compound & space group & theory & shear modulus [GPa] & Young's modulus [GPa] \\
\hline
FHoS & P4/nmm, tetragonal & PBE & 56 & 144 \\